[AM05] (100)-oriented monoclinic PdAuAg₄ surface in No. 12, 8.5 Å slab (remark: doubtful: it includes the strain energy of another functional's geometry): surface energy σ = 1.29 J/m²
[EAM (force field)] (101̄0)-oriented rhombohedral Ti₂Ni₃Cu₃ surface in No. 155, 5.9 Å slab: surface energy σ = 1.57 J/m²